1. triclinic ordered HfSnTe1.5S2.5 [#1]: rev-vdW-DF2 (remark: doubtful: it includes the strain energy of another functional's geometry) energy of mixing from HfSnS4 and HfSnTe4 in the C2/m structure -16.02 meV/atom